DFT results

| compound | space group | theory | result | experiment |
|---|---|---|---|---|
| MnF3 | P3121 | r²SCAN+U | enthalpy of formation -2.75 eV atom⁻¹ | MnF3 (C2/c): formation enthalpy = -1071 kJ/mol (298.15 K) |
| CeCo2B2C | I4/mmm, no. 139 | DFT-r2SCAN | compression modulus 213 GPa | - |
| Sr3FeN3 | P63/m | DFT-r2SCAN | D<sub>calc</sub> 4.52 g/cm³; E<sub>hull</sub> (compound itself excluded from the hull) -39 meV atom⁻¹; cohesive energy 4.29 eV atom⁻¹; density of states at the Fermi level 0.03 per eV per atom | - |
| LuMgBC<sub>2</sub> | R3m, #160 | DFT-r2SCAN | D<sub>calc</sub> 5.27 g/cm³; cohesive energy 5.81 eV atom⁻¹ | - |
| Ni<sub>2</sub>PdBe<sub>2</sub> | I4/mmm, #139 | DFT-r2SCAN | D<sub>calc</sub> 8.02 g/cm³; E<sub>hull</sub> (compound itself excluded from the hull) 57 meV atom⁻¹; cohesive energy 4.57 eV atom⁻¹; density of states at the Fermi level 0.46 per eV per atom | - |
| GdAgAu<sub>6</sub> | Fm-3m, #225 | a learned potential, on a structure that the potential relaxed and DFT didn't | volume of the MLFF-optimized structure without DFT optimization 18.04 Å^3/atom; formation energy from a machine-learning potential on its own relaxed structure without DFT relaxation -0.216 eV atom⁻¹; ML-potential decomposition energy (negative if stable, structure relaxed by the potential and not by DFT) 126 meV atom⁻¹ | - |
| La<sub>2</sub>Mn<sub>2</sub>AlGe<sub>3</sub> | I-4m2, #119 | DFT-r2SCAN | total magnetic moment per atom 0.00 μB/atom | - |
| gadolinium oxyfluoride | Cmcm, #63 | DFT-r2SCAN | total magnetic moment per atom 0.00 μB/atom | - |
| CrVI4 | Imma | r²SCAN+rVV10 | total magnetic moment per atom 1.17 μB/atom | - |
| NbO<sub>2</sub>I | Pnma, #62 | DFT-PBE | computed direct gap E<sub>g</sub>^dir 1.21 eV | - |
| rubidium lead fluoride | R3c, #161 | DFT-r2SCAN | D<sub>calc</sub> 5.66 g/cm³; E<sub>hull</sub> (compound itself excluded from the hull) 15 meV atom⁻¹; cohesive energy 3.93 eV atom⁻¹ | - |
| BaCaMgTe3 | Cmcm | HSEsol | computed direct gap E<sub>g</sub>^dir 2.20 eV; D<sub>calc</sub> 4.83 g/cm³; E<sub>hull</sub> (compound itself excluded from the hull) 26 meV atom⁻¹ | - |
| PdTi<sub>2</sub>S<sub>4</sub> | Cm, #8 | DFT-r2SCAN | D<sub>calc</sub> 4.13 g/cm³; E<sub>hull</sub> (compound itself excluded from the hull) 57 meV atom⁻¹; cohesive energy 4.87 eV atom⁻¹ | - |
| U3Rh4Ge4 | I-43m | DFT-r2SCAN | maximum magnetic moment on an individual atom 2.68 μB; saturation magnetization 0.54 T; magnitude of the spin polarization at the Fermi level 86 %; energy advantage of parallel spin alignment over the best alternative arrangement 70 meV per magnetic atom | - |
| NaLa3HgO6 | R-3c | r²SCANh | enthalpy of formation -2.71 eV atom⁻¹ | - |
| Li<sub>2</sub>HSCl | Pnma, #62 | DFT-r2SCAN | atomic volume 17.8 Å^3/atom | - |